rutile SnO2 [P42/mnm, #136], Zn-on-Sn substitution (Zn_{Sn}), charge -1, spin 1/2, about Cs symmetry, nucleus: Sn with 6 O at 1.99 to 2.16 Å, 2.16 Å from the atom with the most spin
functional: r2SCAN on HSE06 geometries
remark: the isotropic part lacks core polarization
isotropic ¹¹⁹Sn hyperfine coupling a: 129 MHz
axial ¹¹⁹Sn hyperfine coupling b (A∥ = a + 2b): 5.79 MHz